Calculated properties

trisilylamine adsorbed on bare anatase TiO2(101) (adsorbed as the whole molecule, 0.86 per square nanometre) was studied in r²SCAN+rVV10 (remark: at best metastable, as a reacted form is lower in r2SCAN+rVV10), where its net Bader charge on the adsorbate equals 0.09 e and its vacuum level shift on adsorption equals -0.49 eV.
Within rev-vdW-DF2, a parallel-aligned WSe2 bilayer undergoing in-plane interlayer translation from AbA BcB to AbA CaC registry (compressed along the stacking direction at 2 GPa, stacking written bottom first, anions in caps) (remark: not checked against measurements; sensitive to the choice of valence shells) is found to have an energy of a shear domain wall (Frenkel-Kontorova model) of 1.268 eV/nm, an energy of a tensile domain wall (Frenkel-Kontorova model) of 1.982 eV/nm and a width of a tensile domain wall (Frenkel-Kontorova model) of 4.75 nm.
The reaction Mo(cht)(CO)3 → C10H7MoO3* + H* (by C-H scission; Mo(cht)(CO)3 = tricarbonyl(cycloheptatriene)molybdenum) at a full inhibitor layer of trimethoxy(propyl)silane (bound by Si(nPr)(OMe)3 → SiC5H13O2* + CH2O* + ½ H2; 2.0 per nm²) on bare tungsten(110) (surface cell area 1.48 nm², p = 10 Pa) was studied in transition-state theory on rev-vdW-DF2//r²SCAN+rVV10 (remark: not checked against measurements; a product has no bond to the surface, and might desorb; an unconfirmed saddle; the inhibitors move aside, over an unknown barrier; with estimated vibrations), where its log10 of the net rate per site in s⁻¹, ignoring competing reactions (150 °C) equals -19.4, its log10 of the net rate per site in s⁻¹, ignoring competing reactions (250 °C) equals -16.6 and its log10 of the net rate per site in s⁻¹, ignoring competing reactions (350 °C) equals -14.6.
Ga on the Al site in ordered In0.125Al0.875N (space group Cm) (ordered-alloy cell, site 2a, N coordination number 4, mean interatomic distance to these N atoms 1.91 Å) was studied in r²SCAN, where its Bader charge of the Ga atom (defect charge 0) equals 1.63 e.